First-principles data

We ran r2SCAN+rVV10 on 1,2,4-triazole adsorbed on Ru(0001), with a quarter layer of O in hcp hollows (2×2) (coverage 0.99 per nm², intact) (remark: not checked against measurements) and found that its E_slab+ads − E_slab − E_ads,free is -1.80 eV. When an O vacancy holding one H in amorphous In-Zn oxide (In:Zn = 1:5) is calculated with HISS (remark: a learned potential made the glass; not checked against measurements; in r2SCAN it would probably ionise first at some sites), the standard deviation over sites of the lowest single-hop barrier, charge +1, from H on metal to a hydroxyl is 0.26 eV.